{"formula": "XA-type V2FeAl", "case": "double counting: fixed, bands: r2scan, kelvin: 600", "xc": "r2SCAN+DMFT at 600 K with a fixed double counting", "magnetic-ion contribution to the states at the poorer edge of the DMFT gap (0 if there is no gap or a wide band sets it) [%]": 0.00}